Mg5ZnTe6 (space group P-31m), +2% uniaxial strain along [0001], other dimensions held / HSE06 / lowest Γ-point phonon frequency excluding acoustic modes (imaginary reported as negative) 34.94 cm-1
AlGa₂Ir₃ (space group P4/mmm) / LDA / ΔE_f -0.6 eV atom⁻¹